Simulation summary

LDA gives Mo$_5$B$_6$ [Cmmm, #65] (biaxially strained by +3% in the (010) plane) a DOS near E$_F$ (about ±0.4 eV) of 0.447 states/eV per atom. AM05 predicts that LuMn$_4$Al$_8$ [I4/mmm, #139] has a DOS near E$_F$ (about ±0.4 eV) of 0.667 states/eV per atom. PBE+D3(BJ) gives Ga$_3$Te$_4$ [Fd$\bar{3}$m, #227] a DOS near E$_F$ (about ±0.4 eV) of 0.297 states/eV per atom. LDA gives WMo2ReSe8 [P-6m2, No. 187] a DOS near E$_F$ (about ±0.4 eV) of 0.259 states/eV per atom.